Crystal; Space group; Method; Mean distance from the Pt site to its 14 nearest neighbours [Å]
Co-Ni-Pt-Al compound CoNi2Pt3Al6; Pm; r2SCAN; 2.765